DFT results

Within TASK, interstitial carbon near the interface of nitridated SiO2 on 4H-polytype SiC(11-20) (0.9 Å into the 4H-SiC from interface 2, bonded to 1 C + 2 Si at charge +2, bonded to 4 Si at charge -2) (remark: one site in one model; the defect moves or rebonds away from this site; the same calculation in HSE06 missed its lab check) is found to have an ε(+1/0) − E_VBM, 4H-SiC of 0.90 eV.